DFT results

At the WC level, RhFe₃ (Fm-3m) (in the Fe₃Al lattice) shows an electronic density of states near the Fermi level (within about 0.2 eV) of 0.939 states/eV per atom, an avg. Fermi velocity vF of 2.709 10⁵ m/s, a spin polarization near the Fermi level of 3.71 % and a maximum spin magnetic moment on a single atom of 2.591 μ_B.
According to DFT-PBEsol, TaTiO₄ (Cmmm) ((100) in-plane biaxial strain of -1%) has an electronic density of states near the Fermi level (within about 0.2 eV) of 0.579 states/eV per atom, a spin polarization near the Fermi level of 14.83 %, a maximum spin magnetic moment on a single atom of 0.176 μ_B, an E_strain of 4.116 meV atom⁻¹ and a mean in-plane stress (negative in compression) of -5.504 GPa.
At the MS2 level, Al₂Ba₃Si₂ (Immm) ((100) in-plane biaxial strain of +1.5%) shows an electronic density of states near the Fermi level (within about 0.2 eV) of 0.421 states/eV per atom.
At the DFT (LDA) level, ZrNbC₂ (R-3m) (in the HfZrC₂ lattice) shows an electronic density of states near the Fermi level (within about 0.2 eV) of 0.343 states/eV per atom and an avg. Fermi velocity vF of 5.943 10⁵ m/s.